Computed values

| Compound | Symmetry | System | Functional | Average electron effective mass [m_0] |
|---|---|---|---|---|
| AlBNP | P3m1 | -3% biaxial strain in the (0001) plane, other dimensions held | DFT (PBE) | 0.42 |
| TiSiC2 | P63mc, no. 186 | uniaxially strained by -4.5% along [1-100], zero transverse strain | DFT (PBE) | 0.38 |